Relaxed structures from a DFT study of interstitial O near the interface of SiO2 on the polar faces of 4H-SiC (model 3)

They can include metastable forms and reference structures, such as a clean host or a free molecule. Learned potentials proposed many of the starting structures, and made any amorphous part.

A periodic cell (C91H8O63Si119), relaxed in r2SCAN:
281
Lattice="11.0972 0 0 -0.4268 11.089 0 -0.2774 0.1456 26.3739" pbc="T T T"
C 4.128 4.498 0.592
C 3.28 7.486 0.584
C 0.04 0.056 0.726
C 8.033 0.79 0.654
C 5.032 1.527 0.679
C 1.961 2.187 0.729
C 10.13 3.014 0.707
C 7.136 3.765 0.662
C 1.157 5.224 0.724
C 6.315 6.711 0.741
C 5.512 9.647 0.66
C 9.3 5.967 0.778
C 0.335 8.176 0.771
C 8.511 8.99 0.804
C 2.417 10.412 0.819
Si 3.718 2.753 1.216
Si 9.772 1.266 1.254
Si 6.739 2.028 1.293
Si 0.727 3.5 1.313
Si 8.851 4.243 1.304
Si 5.853 4.984 1.288
Si 2.868 5.739 1.25
Si -0.103 6.459 1.348
Si 8.032 7.207 1.321
Si 5.018 7.944 1.288
Si 4.191 10.886 1.262
Si 2.03 8.661 1.357
Si 10.231 9.45 1.386
Si 7.175 10.188 1.356
Si 1.627 0.547 1.597
C 3.723 2.761 3.145
C 9.729 1.278 3.181
C 6.728 2.022 3.182
C 0.747 3.499 3.207
C 8.855 4.237 3.197
C 5.862 4.982 3.177
C 2.885 5.731 3.16
C -0.097 6.462 3.231
C 8.017 7.22 3.207
C 5.012 7.944 3.182
C 2.039 8.669 3.242
C 7.165 10.167 3.227
C 4.17 10.889 3.178
C 10.177 9.43 3.263
C 1.615 0.545 3.386
Si 6.3 0.3 3.835
Si 8.439 2.511 3.822
Si 5.438 3.256 3.8
Si 2.459 4.001 3.806
Si 10.565 4.737 3.84
Si 7.58 5.478 3.817
Si 4.586 6.217 3.811
Si 6.726 8.435 3.831
Si 3.744 9.172 3.843
Si 3.344 1.047 3.865
Si 0.31 1.792 3.885
Si 1.61 6.946 3.85
Si 9.725 7.7 3.857
Si 0.766 9.89 3.925
Si 8.879 10.656 3.858
C 6.299 0.297 5.731
C 8.436 2.514 5.724
C 5.442 3.257 5.7
C 2.462 3.999 5.709
C 10.572 4.74 5.733
C 7.584 5.479 5.713
C 4.59 6.219 5.707
C 1.61 6.954 5.741
C 9.716 7.701 5.746
C 6.725 8.431 5.723
C 3.74 9.176 5.739
C 3.328 1.041 5.751
C 0.319 1.783 5.763
C 0.757 9.905 5.798
C 8.867 10.651 5.752
Si 6.722 2.025 6.342
Si 3.74 2.768 6.344
Si 8.865 4.245 6.346
Si 5.873 4.987 6.323
Si 2.888 5.722 6.347
Si 5.02 7.94 6.347
Si 1.61 0.554 6.393
Si 9.713 1.287 6.375
Si 0.755 3.507 6.357
Si -0.102 6.471 6.36
Si 8.008 7.203 6.354
Si 2.037 8.675 6.386
Si 10.141 9.418 6.399
Si 7.155 10.151 6.361
Si 4.17 10.895 6.375
C 6.717 2.023 8.228
C 3.73 2.761 8.22
C 0.757 3.501 8.238
C 8.874 4.25 8.233
C 5.875 4.988 8.204
C 2.882 5.725 8.238
C -0.104 6.485 8.242
C 8.011 7.205 8.242
C 5.019 7.94 8.232
C 1.604 0.556 8.293
C 9.715 1.284 8.253
C 2.028 8.685 8.271
C 10.143 9.421 8.293
C 7.154 10.144 8.251
C 4.159 10.892 8.262
Si 7.158 3.758 8.834
Si 4.173 4.471 8.825
Si 1.147 5.23 8.843
Si 10.987 0.059 8.926
Si 8.005 0.787 8.857
Si 4.998 1.538 8.872
Si 2.039 2.288 8.911
Si 10.15 3.007 8.876
Si 9.297 5.983 8.877
Si 6.305 6.713 8.857
Si 3.313 7.465 8.865
Si 0.329 8.195 8.932
Si 8.44 8.918 8.914
Si 5.443 9.66 8.883
Si 2.453 10.402 8.919
C 7.996 0.779 10.727
C 7.159 3.766 10.704
C 4.168 4.47 10.693
C 1.139 5.235 10.705
C 6.31 6.716 10.742
C 10.978 0.067 10.837
C 4.98 1.542 10.765
C 2.041 2.294 10.833
C 10.159 3.003 10.765
C 9.318 5.992 10.77
C 3.308 7.464 10.756
C 8.447 8.909 10.829
C 5.434 9.65 10.776
C 2.445 10.398 10.824
C 0.334 8.209 10.862
Si 2.873 5.71 11.153
Si 6.713 2.031 11.281
Si 8.884 4.255 11.321
Si 5.856 4.992 11.309
Si 1.6 0.561 11.447
Si 9.663 1.301 11.419
Si 0.759 3.536 11.438
Si 8.015 7.162 11.437
Si 5.016 7.911 11.397
Si 7.148 10.148 11.383
Si 4.16 10.894 11.404
Si 3.744 2.799 11.485
Si -0.071 6.477 11.463
Si 2.044 8.675 11.503
Si 10.142 9.438 11.511
O 2.671 5.539 12.726
C 6.706 2.011 13.09
C 5.807 4.989 13.135
C 8.908 4.269 13.15
C 1.593 0.589 13.334
C 9.604 1.312 13.333
C 5.009 7.878 13.288
C 7.131 10.131 13.255
C 4.175 10.891 13.297
C 0.734 3.539 13.36
C -0.055 6.49 13.4
C 8.002 7.117 13.37
C 3.771 2.799 13.512
C 2.075 8.694 13.469
C 10.137 9.462 13.474
Si 6.313 0.35 13.772
Si 0.222 1.797 13.858
Si 8.278 2.66 13.858
Si 5.635 3.299 13.91
Si 10.523 4.77 13.922
Si 7.517 5.266 13.888
Si 6.732 8.384 13.854
Si 3.339 1.025 13.957
Si 9.694 7.683 14.016
Si 3.843 9.164 13.99
Si 8.769 10.68 13.995
C 2.882 5.699 14.145
Si 4.72 6.166 14.057
Si 0.785 9.988 14.067
Si 2.37 3.857 14.306
Si 1.557 7.06 14.277
C 7.163 3.727 15.113
O 6.431 0.588 15.388
O 0.002 1.771 15.468
H 9.657 7.655 15.495
O 6.716 8.384 15.483
O 3.355 0.823 15.588
O 10.286 4.846 15.565
O 5.312 6.032 15.581
O 4.206 9.137 15.63
O 8.449 10.733 15.631
O 0.967 10.206 15.712
O 1.988 3.416 15.869
O 1.351 7.417 15.878
H 7.177 3.736 16.198
Si 5.559 8.828 16.528
Si 7.108 11.167 16.454
Si 0.867 2.478 16.625
Si 1.917 11.179 16.623
O 3.227 6.04 17.125
Si 4.817 6.164 17.106
Si 10.554 4.819 17.158
Si 1.806 6.755 17.285
O 6.29 10.043 17.311
O 1.542 1.263 17.43
O 7.905 1.269 17.465
O -0.174 3.29 17.56
O 0.764 5.608 17.633
O 5.261 7.646 17.595
O 2.707 10.45 17.82
O 5.432 4.968 17.967
O 9.378 5.535 18.016
O 1.858 7.709 18.585
Si 7.585 1.7 18.969
O 7.003 3.207 19.022
Si 5.693 4.111 19.302
Si 2.572 10.491 19.436
Si 9.614 6.249 19.472
O 10.491 7.629 19.47
O 6.523 0.696 19.693
O 4.443 3.155 19.673
O 8.976 1.65 19.798
Si 0.891 8.178 19.807
O 3.833 9.595 19.934
O 1.153 9.788 19.863
O 8.146 6.622 20.013
O 3.053 0.907 20.059
O 10.397 5.137 20.374
O 5.98 5.157 20.498
O 5.855 7.823 20.531
Si 3.825 2.139 20.787
Si 6.766 6.528 20.843
Si 4.767 8.904 21.056
Si 6.273 0.576 21.304
O 1.287 7.616 21.279
Si 9.033 1.696 21.407
O 5.004 1.493 21.693
O 5.595 10.127 21.748
O 2.901 3.009 21.782
Si 10.346 4.479 21.849
O 9.383 3.187 21.886
O 10.12 0.659 21.99
O 7.59 1.216 21.995
O 2.774 5.678 22.102
O 3.786 8.112 22.059
Si 2.449 7.253 22.343
O 7.141 6.444 22.416
O 0.684 4.111 22.463
Si 2.286 4.228 22.641
O 9.668 5.58 22.797
O 8.748 9.631 23.245
Si 9.505 11.055 23.431
Si 8.285 6.014 23.462
O 2.009 7.575 23.902
O -0.12 11.021 24.094
O 2.711 4.18 24.218
O 8.697 7.288 24.349
O 9.035 0.832 24.45
Si 8.067 8.747 24.419
O 7.789 4.909 24.5
O 6.461 8.614 24.511
O 7.145 2.429 24.649
O 5.29 4.137 24.592
O 5.965 11.101 24.648
O 3.968 9.106 24.678
O 4.091 6.405 24.75
Si 3.928 4.822 25.102
Si 3.181 7.727 25.063
Si 7.597 0.99 25.175
Si 6.766 3.877 25.186
Si 5.393 9.672 25.18
Si 0.826 0.393 25.544
O 1.367 1.968 25.682
O 8.534 9.468 25.781
O 1.75 10.548 25.768
H 4.763 1.655 25.954
H 9.884 3.183 25.982
H 0.827 5.366 25.999
H 6.052 6.855 26.02
H 0.058 8.332 26.047
H 9.062 6.125 26.065

A periodic cell (C91H8O63Si119), relaxed in r2SCAN:
281
Lattice="11.0972 0 0 -0.4268 11.089 0 -0.2774 0.1456 26.3739" pbc="T T T"
C 4.133 4.497 0.599
C 3.289 7.482 0.591
C 0.048 0.053 0.726
C 8.041 0.789 0.655
C 5.039 1.525 0.684
C 1.97 2.184 0.736
C 10.142 3.012 0.71
C 7.143 3.764 0.662
C 1.168 5.221 0.731
C 6.325 6.709 0.745
C 5.519 9.645 0.665
C 9.311 5.967 0.773
C 0.346 8.172 0.774
C 8.521 8.984 0.803
C 2.423 10.409 0.819
Si 3.727 2.751 1.222
Si 9.783 1.263 1.255
Si 6.748 2.027 1.294
Si 0.739 3.497 1.319
Si 8.86 4.242 1.301
Si 5.861 4.982 1.292
Si 2.878 5.738 1.26
Si 8.043 7.204 1.325
Si 5.027 7.94 1.292
Si 4.198 10.884 1.265
Si -0.091 6.455 1.351
Si 2.04 8.657 1.361
Si 10.242 9.446 1.387
Si 7.185 10.184 1.353
Si 1.635 0.543 1.6
C 9.745 1.273 3.182
C 6.742 2.018 3.183
C 3.737 2.758 3.152
C 0.763 3.496 3.214
C 8.87 4.234 3.197
C 5.874 4.978 3.181
C 2.9 5.727 3.17
C -0.081 6.457 3.236
C 8.033 7.214 3.213
C 5.026 7.938 3.187
C 2.054 8.663 3.248
C 7.18 10.16 3.225
C 4.182 10.884 3.182
C 10.193 9.423 3.266
C 1.629 0.54 3.391
Si 6.316 0.294 3.832
Si 8.456 2.506 3.819
Si 5.453 3.252 3.805
Si 2.474 3.997 3.817
Si 10.582 4.733 3.844
Si 7.593 5.472 3.821
Si 4.6 6.211 3.821
Si 6.74 8.428 3.835
Si 3.758 9.165 3.847
Si 3.359 1.044 3.87
Si 0.328 1.79 3.89
Si 1.626 6.941 3.86
Si 9.742 7.693 3.863
Si 0.783 9.883 3.93
Si 8.895 10.65 3.856
C 6.319 0.287 5.726
C 8.458 2.507 5.719
C 5.463 3.249 5.705
C 2.483 3.995 5.723
C 10.594 4.735 5.74
C 7.598 5.47 5.719
C 4.606 6.21 5.719
C 6.74 8.421 5.729
C 3.758 9.167 5.744
C 8.889 10.643 5.75
C 3.349 1.039 5.757
C 0.342 1.784 5.772
C 1.631 6.946 5.755
C 9.739 7.69 5.756
C 0.78 9.897 5.805
Si 6.745 2.015 6.334
Si 8.886 4.238 6.343
Si 5.887 4.976 6.337
Si 1.632 0.548 6.394
Si 9.734 1.28 6.37
Si 3.764 2.767 6.357
Si 0.779 3.51 6.375
Si 2.908 5.715 6.37
Si -0.075 6.46 6.379
Si 8.028 7.194 6.355
Si 5.032 7.929 6.361
Si 2.06 8.665 6.4
Si 10.163 9.41 6.399
Si 7.176 10.142 6.356
Si 4.191 10.887 6.371
C 9.742 1.275 8.245
C 6.747 2.008 8.216
C 3.761 2.762 8.24
C 8.9 4.241 8.224
C 5.889 4.973 8.224
C 8.035 7.194 8.24
C 7.179 10.132 8.244
C 1.63 0.549 8.289
C 0.789 3.51 8.266
C 2.907 5.717 8.266
C -0.068 6.471 8.272
C 5.028 7.924 8.251
C 2.056 8.669 8.291
C 10.166 9.414 8.291
C 4.185 10.881 8.254
Si 8.036 0.772 8.848
Si 7.189 3.74 8.82
Si -0.084 0.052 8.919
Si 5.033 1.523 8.861
Si 2.068 2.278 8.91
Si 10.175 2.998 8.866
Si 4.18 4.477 8.882
Si 1.202 5.237 8.913
Si 9.322 5.972 8.874
Si 6.328 6.702 8.854
Si 3.324 7.434 8.923
Si 0.35 8.193 8.939
Si 8.465 8.908 8.907
Si 5.468 9.646 8.875
Si 2.48 10.395 8.913
C 8.037 0.756 10.718
C 5.033 1.51 10.744
C 10.186 2.988 10.747
C 7.208 3.734 10.68
C 6.332 6.7 10.729
C -0.087 0.062 10.83
C 2.078 2.288 10.817
C 4.181 4.469 10.78
C 1.195 5.25 10.819
C 9.34 5.979 10.76
C 3.308 7.433 10.842
C 8.474 8.896 10.82
C 5.467 9.632 10.759
C 2.476 10.399 10.812
C 0.351 8.216 10.862
Si 6.761 2.004 11.271
Si 8.922 4.24 11.311
Si 5.922 4.959 11.28
Si 1.631 0.564 11.431
Si 9.698 1.289 11.414
Si 0.776 3.519 11.413
Si 8.034 7.15 11.418
Si 5.04 7.902 11.387
Si 7.178 10.13 11.374
Si 4.198 10.867 11.388
Si 3.804 2.747 11.46
Si 2.905 5.69 11.473
Si -0.071 6.495 11.47
Si 2.052 8.698 11.512
Si 10.161 9.441 11.507
C 6.776 1.969 13.081
C 8.987 4.248 13.138
C 5.982 4.922 13.083
C 7.161 10.105 13.246
C 1.627 0.629 13.31
C 9.651 1.302 13.338
C 0.766 3.538 13.296
C 8.006 7.106 13.335
C 5.031 7.845 13.264
C 4.223 10.828 13.272
C 3.877 2.679 13.431
C 3.107 5.44 13.399
C -0.104 6.545 13.387
C 2.047 8.803 13.462
C 10.148 9.48 13.474
Si 6.347 0.315 13.761
Si 0.264 1.825 13.839
Si 8.341 2.642 13.849
Si 4.799 6.061 13.834
Si 6.74 8.357 13.828
Si 3.408 0.961 13.923
Si 5.718 3.26 13.879
Si 10.581 4.788 13.905
Si 7.611 5.238 13.876
Si 2.491 3.778 14.024
Si 9.643 7.711 14.003
Si 3.858 9.121 13.986
Si 8.785 10.679 13.995
Si 0.777 10.082 14.068
Si 1.344 7.315 14.288
O 2.485 6.205 14.465
C 7.225 3.704 15.106
O 6.44 0.548 15.378
O 5.056 5.907 15.443
O 0.103 1.894 15.451
O 10.298 4.878 15.536
H 9.59 7.672 15.48
O 6.744 8.31 15.452
O 3.452 0.774 15.551
O 4.232 9.096 15.62
O 8.463 10.726 15.63
O 2.138 3.568 15.66
O 0.929 10.353 15.707
O 1.176 7.664 15.893
H 7.234 3.689 16.192
Si 1.046 2.656 16.516
Si 5.592 8.755 16.498
Si 7.11 11.13 16.453
Si 2.38 0.174 16.608
Si 4.69 6.115 16.995
Si 10.563 4.893 17.132
O 3.115 6.215 17.148
Si 1.711 6.955 17.258
O 6.313 9.974 17.288
O 1.736 1.471 17.351
O 7.879 1.232 17.471
O 0.026 3.423 17.51
O 5.323 7.524 17.505
O 0.666 5.819 17.606
O 5.247 4.865 17.831
O 2.623 10.483 17.843
O 9.341 5.503 18.012
O 1.781 7.858 18.59
O 6.916 3.208 18.943
Si 7.528 1.712 18.954
Si 5.595 4.108 19.207
Si 9.582 6.243 19.462
O 10.436 7.642 19.5
Si 2.502 10.514 19.462
O 6.477 0.709 19.692
O 4.374 3.155 19.665
O 8.915 1.699 19.794
Si 0.82 8.234 19.841
O 3.771 9.613 19.94
O 1.077 9.846 19.931
O 8.109 6.617 19.991
O 2.997 0.923 20.089
O 10.374 5.131 20.358
O 5.896 5.208 20.352
O 5.825 7.859 20.513
Si 3.778 2.157 20.798
Si 6.71 6.534 20.786
Si 4.725 8.923 21.049
Si 6.231 0.595 21.305
O 1.249 7.641 21.294
Si 8.994 1.709 21.403
O 4.97 1.521 21.696
O 5.546 10.148 21.747
O 2.864 3.027 21.801
Si 10.315 4.488 21.84
O 9.357 3.192 21.894
O 10.087 0.669 21.975
O 7.555 1.223 21.995
O 2.738 5.694 22.106
O 3.76 8.119 22.058
Si 2.419 7.269 22.348
O 7.063 6.384 22.365
O 0.647 4.137 22.481
Si 2.25 4.249 22.653
O 9.613 5.596 22.759
O 8.755 9.637 23.242
Si 8.223 6.009 23.419
Si 9.503 11.066 23.421
O 2 7.581 23.916
O -0.12 11.046 24.084
O 2.685 4.202 24.23
O 8.644 7.282 24.302
O 9.03 0.829 24.45
Si 8.061 8.753 24.408
O 7.752 4.918 24.483
O 6.454 8.636 24.503
O 5.268 4.114 24.6
O 7.151 2.433 24.65
O 3.962 9.109 24.685
O 5.952 11.115 24.659
O 4.094 6.405 24.753
Si 3.917 4.823 25.107
Si 3.182 7.726 25.068
Si 7.596 0.994 25.177
Si 6.753 3.876 25.184
Si 5.386 9.681 25.183
Si 0.832 0.396 25.541
O 1.377 1.968 25.688
O 8.551 9.443 25.777
O 1.752 10.546 25.768
H 4.767 1.655 25.959
H 9.9 3.182 25.985
H 0.842 5.362 26.006
H 6.064 6.855 26.024
H 9.071 6.129 26.058
H 0.072 8.328 26.05

A periodic cell (C91H8O63Si119), relaxed in r2SCAN:
281
Lattice="11.0972 0 0 -0.4268 11.089 0 -0.2774 0.1456 26.3739" pbc="T T T"
C 4.13 4.499 0.6
C 3.278 7.485 0.578
C 0.041 0.053 0.73
C 8.035 0.788 0.658
C 5.032 1.525 0.684
C 1.963 2.185 0.735
C 10.133 3.013 0.713
C 7.135 3.759 0.678
C 1.159 5.221 0.729
C 6.317 6.708 0.745
C 5.512 9.646 0.662
C 9.302 5.966 0.78
C 0.336 8.172 0.774
C 8.513 8.985 0.804
C 2.418 10.41 0.824
Si 3.72 2.752 1.22
Si 9.776 1.263 1.258
Si 6.74 2.024 1.3
Si 0.73 3.498 1.319
Si 8.852 4.242 1.309
Si 5.854 4.982 1.297
Si 2.869 5.74 1.254
Si 8.034 7.204 1.326
Si 5.017 7.94 1.286
Si 4.192 10.884 1.266
Si -0.1 6.455 1.353
Si 2.032 8.657 1.358
Si 10.233 9.446 1.389
Si 7.177 10.184 1.354
Si 1.628 0.544 1.602
C 9.735 1.275 3.184
C 6.731 2.018 3.187
C 3.727 2.759 3.15
C 0.752 3.497 3.213
C 8.86 4.235 3.203
C 5.864 4.98 3.185
C 2.889 5.728 3.165
C -0.093 6.458 3.237
C 8.021 7.215 3.213
C 5.014 7.939 3.183
C 2.043 8.664 3.245
C 7.17 10.161 3.226
C 4.173 10.886 3.182
C 10.181 9.424 3.267
C 1.619 0.542 3.393
Si 6.306 0.295 3.833
Si 8.444 2.507 3.822
Si 5.441 3.254 3.806
Si 2.463 3.999 3.814
Si 10.57 4.734 3.847
Si 7.582 5.474 3.824
Si 4.587 6.214 3.819
Si 6.728 8.43 3.833
Si 3.747 9.166 3.844
Si 3.349 1.045 3.868
Si 0.316 1.792 3.89
Si 1.615 6.941 3.857
Si 9.731 7.694 3.863
Si 0.772 9.884 3.928
Si 8.884 10.651 3.857
C 6.308 0.291 5.726
C 8.444 2.51 5.721
C 5.449 3.253 5.706
C 2.468 3.996 5.72
C 10.579 4.736 5.742
C 7.583 5.473 5.721
C 4.591 6.213 5.717
C 1.616 6.946 5.75
C 6.727 8.425 5.727
C 3.746 9.169 5.74
C 8.876 10.646 5.75
C 3.337 1.041 5.755
C 0.328 1.785 5.771
C 9.725 7.692 5.755
C 0.767 9.897 5.801
Si 6.731 2.019 6.336
Si 8.869 4.241 6.345
Si 5.871 4.981 6.337
Si 1.619 0.549 6.388
Si 9.72 1.284 6.37
Si 3.749 2.769 6.355
Si 0.764 3.511 6.376
Si 2.891 5.716 6.365
Si -0.09 6.462 6.377
Si 8.013 7.198 6.355
Si 5.019 7.932 6.358
Si 2.047 8.664 6.394
Si 10.15 9.413 6.397
Si 7.163 10.146 6.356
Si 4.18 10.889 6.366
C 9.725 1.282 8.246
C 6.731 2.015 8.218
C 3.744 2.764 8.238
C 8.876 4.248 8.228
C 5.867 4.981 8.224
C 8.017 7.201 8.239
C 5.015 7.927 8.247
C 7.165 10.137 8.243
C 4.175 10.884 8.246
C 1.617 0.547 8.281
C 0.769 3.51 8.27
C 2.885 5.716 8.258
C -0.086 6.473 8.268
C 2.043 8.666 8.281
C 10.152 9.418 8.287
Si 8.019 0.778 8.849
Si 7.161 3.75 8.826
Si 10.999 0.058 8.912
Si 5.017 1.527 8.857
Si 2.052 2.275 8.907
Si 10.15 3.006 8.87
Si 4.157 4.481 8.877
Si 1.18 5.239 8.911
Si 9.302 5.981 8.87
Si 6.312 6.707 8.858
Si 3.312 7.43 8.912
Si 0.336 8.195 8.933
Si 8.45 8.914 8.907
Si 5.454 9.65 8.871
Si 2.472 10.39 8.895
C 8.019 0.765 10.72
C 5.016 1.52 10.74
C 7.164 3.755 10.69
C 6.317 6.71 10.738
C -0.1 0.073 10.817
C 2.062 2.273 10.818
C 10.146 3.006 10.756
C 4.144 4.477 10.77
C 1.163 5.247 10.822
C 9.312 5.995 10.755
C 3.302 7.417 10.823
C 8.461 8.908 10.821
C 5.455 9.639 10.757
C 2.478 10.383 10.783
C 0.339 8.214 10.852
Si 6.743 2.016 11.273
Si 8.876 4.266 11.307
Si 5.869 4.981 11.298
Si 1.635 0.528 11.405
Si 9.679 1.299 11.415
Si 0.75 3.508 11.397
Si 8.018 7.168 11.431
Si 5.023 7.911 11.384
Si 7.163 10.137 11.378
Si 4.186 10.876 11.378
Si 3.786 2.758 11.453
Si 2.869 5.687 11.474
Si -0.107 6.494 11.466
Si 2.056 8.681 11.482
Si 10.156 9.454 11.494
C 6.764 1.993 13.082
C 8.841 4.307 13.125
C 5.814 4.983 13.115
C 0.934 3.303 13.248
C 1.678 0.486 13.269
C 9.643 1.323 13.34
C 5.021 7.873 13.259
C 7.148 10.116 13.254
C 4.215 10.859 13.262
C 3.887 2.726 13.424
C 2.843 5.645 13.435
C -0.128 6.596 13.384
C 8.008 7.135 13.362
C 2.088 8.681 13.421
C 10.155 9.527 13.445
Si 6.338 0.334 13.761
Si 0.33 1.64 13.789
Si 6.723 8.365 13.844
Si 3.395 0.985 13.909
Si 8.313 2.679 13.862
Si 5.679 3.274 13.871
Si 7.457 5.287 13.887
Si 4.602 6.137 13.864
Si 2.537 3.837 14.038
Si 1.625 6.971 14.042
Si 9.676 7.811 14.005
Si 3.852 9.146 13.957
Si 8.776 10.698 13.988
Si 10.174 5.096 14.074
Si 0.835 9.954 14.065
O 0.234 4.027 14.299
C 7.143 3.736 15.105
O 6.431 0.554 15.38
O 0.247 1.696 15.395
O 3.407 0.833 15.534
O 4.822 5.938 15.477
H 9.667 7.84 15.483
O 6.682 8.253 15.47
O 9.714 5.293 15.642
O 4.207 9.139 15.592
O 8.447 10.699 15.623
O 2.231 3.539 15.666
O 1.745 7.19 15.674
O 1.024 10.227 15.711
H 7.125 3.738 16.19
Si 1.037 2.662 16.421
Si 7.093 11.103 16.448
Si 5.524 8.743 16.495
Si 2.364 0.2 16.601
Si 10.358 4.986 17.098
Si 4.662 6.044 17.076
O -0.117 3.493 17.206
Si 1.814 6.751 17.23
O 6.283 9.949 17.275
O 1.688 1.499 17.354
O 7.888 1.198 17.464
O 0.508 5.898 17.476
O 3.124 5.857 17.487
O 5.165 7.533 17.507
O 5.474 4.87 17.808
O 2.7 10.558 17.816
O 9.273 5.466 18.197
O 1.805 7.847 18.42
Si 7.584 1.667 18.958
O 7.017 3.178 18.996
Si 5.716 4.112 19.212
Si 2.585 10.54 19.429
O 10.506 7.667 19.465
Si 9.644 6.283 19.563
O 6.515 0.683 19.696
O 4.458 3.193 19.656
Si 0.913 8.231 19.732
O 8.983 1.613 19.775
O 1.162 9.839 19.847
O 3.832 9.608 19.915
O 3.079 0.939 20.081
O 8.22 6.706 20.175
O 6.006 5.225 20.345
O 10.499 5.207 20.441
O 5.887 7.873 20.534
Si 3.846 2.188 20.781
Si 6.768 6.556 20.849
Si 4.772 8.934 21.047
O 1.366 7.632 21.178
Si 6.273 0.605 21.311
Si 9.051 1.688 21.382
O 5.034 1.563 21.694
O 2.904 3.041 21.773
O 9.413 3.185 21.824
O 5.563 10.166 21.764
Si 10.364 4.484 21.877
O 10.132 0.659 21.989
O 7.608 1.226 21.986
O 2.768 5.685 22.104
O 3.817 8.114 22.052
Si 2.467 7.268 22.306
O 7.045 6.363 22.439
O 0.681 4.111 22.533
Si 2.287 4.24 22.656
O 9.616 5.545 22.813
O 8.742 9.64 23.243
Si 9.507 11.059 23.431
Si 8.234 5.997 23.463
O 2.015 7.594 23.866
O -0.12 11.02 24.099
O 2.717 4.182 24.23
O 8.669 7.289 24.312
Si 8.06 8.751 24.413
O 9.037 0.834 24.453
O 7.775 4.923 24.548
O 6.453 8.625 24.509
O 5.287 4.13 24.606
O 7.154 2.434 24.655
O 4.087 6.408 24.75
O 3.962 9.115 24.677
O 5.962 11.11 24.655
Si 3.174 7.733 25.046
Si 3.93 4.827 25.111
Si 7.6 0.993 25.179
Si 6.76 3.872 25.206
Si 5.387 9.68 25.18
Si 0.827 0.391 25.548
O 1.369 1.965 25.688
O 8.542 9.452 25.78
O 1.75 10.545 25.772
H 4.764 1.654 25.959
H 9.888 3.184 25.988
H 0.829 5.362 26.004
H 6.057 6.849 26.024
H 9.064 6.125 26.066
H 0.059 8.327 26.05
